DFT results

## bare Mo(110), Mo atom (in Cl3MoO; bonded to O and 3 Cl, and to 3 Mo of the surface) of the adsorbed product of the step MoOCl4 → MoOCl3* + Cl*, coverage 0.89 per nm²
PBEsol ΔSCF on r2SCAN+rVV10 geometries results
remark: its lab check passed, but had no case like this; the product may have lower forms; less sure for a transition metal in a compound
binding energy of the Mo 3d5/2 photoemission line (zero at the Fermi level, calibrated using one measured line): 228.51 eV
Mo 3d5/2 binding energy shift relative to the substrate peak: 0.62 eV